Q: What does LDA give for carbon diselenide (CSe2) (Cmce, No. 64) (under 2 GPa)?
A: The enthalpy relative to the P42/mnm structure is -43.72 meV/atom.

Q: What does HSE06+D3(BJ) give for carbon disulphide (CS2) (Pbcn, No. 60) (under 1.5 GPa) (remark: doubtful: it includes the strain energy of another functional's geometry)?
A: The enthalpy relative to the P42/mnm structure is -9.79 meV/atom.